Simulation summary

With r²SCAN ΔSCF, we obtain for the B(Mg)–B(Mg) center in MgO (charge 0, atom: Mg with 6 O at 1.97 to 2.13 Å and 1 B at 2.48 Å, 2.5 Å from the defect) (remark: such values missed their lab check, which had only other elements; the frozen core may make Mg's shifts 10 to 20% too large) a core-level Mg 2p binding-energy shift (relative to the perfect crystal) of -0.22 eV, an initial-state part of the Mg 2p shift (relative to the perfect crystal) of -0.18 eV and a final-state (screening) part of the Mg 2p shift (relative to the perfect crystal) of -0.04 eV.

Calculations on the C(N)–Mg(B) center in h-BN (P6_3/mmc, #194) (at the measured lattice, charge 0, atom: Mg with 3 N at 1.94 to 2.14 Å and 1 C at 2.11 Å, part of the defect) with r²SCAN ΔSCF (remark: such values missed their lab check, which had only other elements; the frozen core may make Mg's shifts 10 to 20% too large) yield a core-level Mg 2p binding-energy shift (relative to Mg on B's site at charge -1) of 2.33 eV, an initial-state part of the Mg 2p shift (relative to Mg on B's site at charge -1) of 2.51 eV and a final-state (screening) part of the Mg 2p shift (relative to Mg on B's site at charge -1) of -0.18 eV.

With HSE06 ΔSCF on r²SCAN geometries, we obtain for the Mg(Al)–H(i) center in rhombohedral perovskite LaAlO3 (charge 0, atom: Mg with 1 H at 1.88 Å and 6 O at 1.91 to 2.10 Å, part of the defect) (remark: such values missed their lab check, which had only other elements; the frozen core may make Mg's shifts 10 to 20% too large) a core-level Mg 2p binding-energy shift (relative to Mg on Al's site at charge -1) of 0.45 eV.

Calculations on the Mg(Ga)–F(i) center in GaN (charge 0, atom: Mg with 1 F at 1.86 Å, 4 N at 1.98 to 2.38 Å and 2 Ga at 2.71 Å, part of the defect) with r²SCAN ΔSCF (remark: such values missed their lab check, which had only other elements; the frozen core may make Mg's shifts 10 to 20% too large) yield a core-level Mg 2p binding-energy shift (relative to Mg on Ga's site at charge -1) of 0.84 eV, an initial-state part of the Mg 2p shift (relative to Mg on Ga's site at charge -1) of 0.82 eV and a final-state (screening) part of the Mg 2p shift (relative to Mg on Ga's site at charge -1) of 0.02 eV.

With PBEsol ΔSCF on r²SCAN geometries, we obtain for the Mg(Zr)–Mg(Zr) center in m-ZrO2 (charge -2, atom: Mg with 7 O at 2.03 to 2.34 Å, part of the defect) (remark: such values missed their lab check, which had only other elements; the frozen core may make Mg's shifts 10 to 20% too large) a core-level Mg 2p binding-energy shift (relative to Mg on Zr's site at charge -2) of 0.17 eV.

Calculations on As on C's site next to Mg on C's site in C (Fd-3m) (charge -1, atom: Mg with 9 C at 1.82 to 2.25 Å and 1 As at 2.16 Å, part of the defect) with HSE06 ΔSCF on r²SCAN geometries (remark: such values missed their lab check, which had only other elements; one k-point can split like atoms by about 0.3 eV; the frozen core may make Mg's shifts 10 to 20% too large) yield a core-level Mg 2p binding-energy shift (relative to Mg on C's site at charge -2) of 2.67 eV.

With HSE06 ΔSCF on r²SCAN geometries, we obtain for the Mg(Ga)–V(P) center in GaP (charge 0, atom: Mg with 3 P at 2.49 to 2.51 Å, part of the defect) (remark: such values missed their lab check, which had only other elements; one k-point can split like atoms by about 0.3 eV; the frozen core may make Mg's shifts 10 to 20% too large) a core-level Mg 2p binding-energy shift (relative to Mg on Ga's site at charge -1) of 1.18 eV.

With PBEsol ΔSCF on r²SCAN geometries, we obtain for Mg on Si's site next to S on C's site in 4H-SiC (P63mc) (4H polytype, charge 0, on the Si site with 4 C at 1.88 to 1.89 Å and the C site with 4 Si at 1.89 Å, atom: Mg with 4 C at 2.03 to 2.60 Å and 1 S at 2.34 Å, part of the defect) (remark: such values missed their lab check, which had only other elements; the frozen core may make Mg's shifts 10 to 20% too large) a core-level Mg 2p binding-energy shift (relative to Mg on Si's site at charge -2) of 1.13 eV.

Calculations on Mg on In's site next to Mg on In's site in bixbyite In2O3 (Ia-3) (charge 0, on the In site with 6 O at 2.13 to 2.23 Å, atom: Mg with 6 O at 2.04 to 2.12 Å, part of the defect) with r²SCAN ΔSCF (remark: such values missed their lab check, which had only other elements; the frozen core may make Mg's shifts 10 to 20% too large) yield a core-level Mg 2p binding-energy shift (relative to Mg on In's site at charge -1) of 0.38 eV, an initial-state part of the Mg 2p shift (relative to Mg on In's site at charge -1) of 0.37 eV and a final-state (screening) part of the Mg 2p shift (relative to Mg on In's site at charge -1) of 0.01 eV.